Computed values

Q: What does r2SCAN meta-GGA give for the FeNi(101̄1) surface [R3̄m, no. 166] (4.3 Å film)?
A: The computed bandgap energy is 0.00 eV.

Q: What does DFT-LDA give for CdMgAl2Ga2O8 [Imm2]?
A: The computed bandgap energy is 2.98 eV.